DFT results

r2SCAN meta-GGA run on RuRh₂Al₃ (space group P4/mmm, no. 123) finished: density of states within about 0.2 eV of the Fermi energy = 0.259 states/eV per atom
WC run on Ni₃Bi₂Te₂ (space group C2/m, no. 12) (remark: doubtful: the average over energy may be far from the value at the Fermi level itself, and can even change the other way) finished: density of states within about 0.2 eV of the Fermi energy = 0.619 states/eV per atom
DFT (PBEsol) run on Ti₃Ni₂In₃ (space group P6̄2m, no. 189) finished: density of states within about 0.2 eV of the Fermi energy = 1.007 states/eV per atom, degree of spin polarisation around EF = 7.45 %, maximum spin magnetic moment on a single atom = 0.069 μ_B
optB88-vdW run on TiMnTe₄ (space group C2/m, no. 12) finished: density of states within about 0.2 eV of the Fermi energy = 0.456 states/eV per atom, degree of spin polarisation around EF = 56.10 %, maximum spin magnetic moment on a single atom = 3.308 μ_B
r2SCAN meta-GGA run on SrAu₂B₂ (space group Fddd, no. 70), on the lattice of SrIr2B2 finished: density of states within about 0.2 eV of the Fermi energy = 0.330 states/eV per atom
DFT (PBEsol) run on AuCuCoSn (space group Ama2, no. 40) finished: density of states within about 0.2 eV of the Fermi energy = 0.701 states/eV per atom, degree of spin polarisation around EF = -36.49 %, maximum spin magnetic moment on a single atom = 0.999 μ_B
TM run on PdAu₂ (space group C2/m, no. 12), -2.4% uniaxial strain along [010] finished: density of states within about 0.2 eV of the Fermi energy = 0.363 states/eV per atom
MS2 run on AlB2-type NbB2 (space group P6/mmm) finished: density of states within about 0.2 eV of the Fermi energy = 0.343 states/eV per atom, ⟨vF⟩ = 8.434 10⁵ m/s
BEEF-vdW run on γ-MoC (space group P6̄m2, no. 187), +2% uniaxial strain along [1-100], other dimensions held finished: density of states within about 0.2 eV of the Fermi energy = 0.225 states/eV per atom, ⟨vF⟩ = 5.387 10⁵ m/s, strain energy Es = 7.777 meV per atom, uniaxial stress (tension positive) = 11.66 GPa
MGGAC run on W₆IrRh (space group Pm3̄, no. 200) finished: density of states within about 0.2 eV of the Fermi energy = 0.948 states/eV per atom
r2SCAN meta-GGA run on V₄IrNi₃ (space group R3̄m, no. 166), at 1.5 GPa (remark: doubtful) finished: density of states within about 0.2 eV of the Fermi energy = 0.826 states/eV per atom, degree of spin polarisation around EF = -23.80 %, maximum spin magnetic moment on a single atom = 1.365 μ_B
LAK run on ScHfPb (space group P4/nmm, no. 129) finished: density of states within about 0.2 eV of the Fermi energy = 0.507 states/eV per atom